Simulation summary

At the PBEsol ΔSCF on r²SCAN+rVV10 geometries level, a surface Ti atom (bonded to 5 O, and to O of the adsorbate; 2.7 Å below the adsorbate-free surface's top heavy atom; one of 2 alike) beside intact adsorbed RuO4 on chlorinated rutile TiO2(110), with 2.6 terminal Cl and 2.6 bridging Cl per nm² (coverage 0.87 per nm²) (remark: its lab check passed, but had no case like this; the substrate's Ti line converged slowly; less sure, as electrons probably drifted into a level that the hole pulls down; less sure for a transition metal in a compound) shows a core-level Ti 2p3/2 binding-energy shift (relative to the substrate's own line) of -0.14 eV.